Sn3Ge4Se2Te5 (No. 8), substitutional Bi on the Sn site (BiSn) (site 2 of 3), 1 in every 9 substituted
functional: rMS-RPBEl
remark: doubtful: it includes the strain energy of another functional's geometry
substitution energy: 0.64 eV

(11-20)-oriented KBiSe2 surface (No. 160), 8.4 Å thick film
functional: r²SCAN
electron affinity: 2.54 eV

(10-10)-oriented Sr2Au3Al6 surface (No. 189), 6.9 Å thick film
functional: r²SCAN
remark: doubtful
density of states within about 0.2 eV of the Fermi level: 0.564 states/eV per atom

WIrRh (No. 11)
functional: MACE-MPA-0 (machine-learned potential)
bulk modulus: 368 GPa

Si5GeC2Sn2 (No. 8)
functional: MACE-MPA-0 (machine-learned potential)
longitudinal speed of sound in a polycrystal: 5.697 km/s
transverse speed of sound in a polycrystal: 3.001 km/s
elastic Debye temperature: 375.8 K

HfMo2O8, neutral missing O atom (VO) (2-fold site) in a sheet, supercell of 33 atoms
functional: GGA-PBEsol
remark: doubtful: the cell isn't fully relaxed
ionization energy: 6.41 eV

Ti2Pt9In (No. 123), neutral missing Pt atom (VPt) (site 4 of 4), supercell of 24 atoms
functional: HSE06
density of states within about 0.4 eV of the Fermi level: 0.333 states/eV per atom

Bi2Te2Se (No. 11)
functional: PET-MAD-S 1.6 (machine-learned potential)
volume: 33.9 Å³/atom

ordered ZnS0.625Se0.375 (No. 160)
functional: r²SCAN
lattice constant a: 3.883 Å
lattice constant c: 76.23 Å

Hf3PdCu2Zn3 (No. 189)
functional: MS-PBEl
density of states within about 0.4 eV of the Fermi level: 0.651 states/eV per atom

Pd6CuGa (No. 123), neutral Ga-on-Cu antisite defect (GaCu), supercell of 32 atoms
functional: GGA-PBEsol
density of states within about 0.4 eV of the Fermi level: 0.887 states/eV per atom

(010)-oriented Zr2Ta2MoC5 surface (No. 44), 9.0 Å thick film
functional: HISS
remark: doubtful: it includes the strain energy of another functional's geometry
surface energy: 1.59 J/m2

Ga2Te5 (No. 87), substitutional Rh on the Ga site (RhGa), 1 in every 8 substituted
functional: GGA-PBEsol
remark: doubtful: this method may have relaxed the cell to another structure than the given one
substitution energy: 1.18 eV

(0001)-oriented Mg4Pt2Ag surface (No. 166), 14.2 Å thick film
functional: LDA+SOC
density of states within about 0.2 eV of the Fermi level: 0.357 states/eV per atom

(11-20)-oriented ZnSiO3 surface (No. 160), 7.8 Å thick film
functional: r²SCAN
mean distance to the nearest neighbour: 1.740 Å
distance between the film's outermost nuclei: 7.534 Å
shortest distance between two atoms: 1.595 Å

HfTiCrSi2 (Cmmm)
functional: optB86b-vdW
remark: doubtful: it includes the strain energy of another functional's geometry
energy of mixing from Hf2CrSi2 and Ti2CrSi2 in the P4/mbm structure: 10.05 meV/atom